First-principles data

* Nb$_{2}$V$_{2}$GeSi (P4mm): DFT (r2SCAN) nearest-neighbour V–Si distance 2.52 Å, nearest-neighbour V–Ge distance 2.57 Å, nearest-neighbour Nb–Si distance 2.62 Å, nearest-neighbour Nb–Ge distance 2.64 Å